Formula & Symmetry & Case & Method & Remark & Surface energy σ [J/m^2] \\
\hline
MgCoAs (magnesium cobalt arsenide) & Pnma & (110) face, 10.1 Å film & MACE-MPA-0 (machine-learned potential) & - & 1.23 \\
Hf3TaNb2C6 & C2/m & (010) surface, 14.4 Å film & rev-vdW-DF2 & doubtful: it includes the strain energy of another functional's geometry & 3.68 \\